crystal & theory & d$_{min}$(C–Ni), adsorbate C to surface Ni [Å] & d$_{min}$(N–Ni), adsorbate N to surface Ni [Å] & largest C-N bond length inside the adsorbate [Å] & longest C-C bond length in the adsorbate [Å] \\
\hline
CH$_3$CH(CH$_3$)NCH/Ni(111) & rev-vdW-DF2 & 1.86 & 1.92 & 1.49 & 1.53 \\